DFT results

When Ba2O9Os2Sr2 (R-3m) is calculated with a learned potential, on a structure that the potential relaxed and DFT didn't, the equilibrium volume V_0 from ML force field relaxation only (no DFT relaxation) is 15.67 Å³ per atom, the energy of formation ΔE_f from a machine-learned interatomic potential at the geometry optimized with that potential rather than DFT is -2.168 eV per atom and the MLP-predicted formation energy with respect to competing phases for a structure relaxed by the MLP only, without DFT is 137 meV per atom.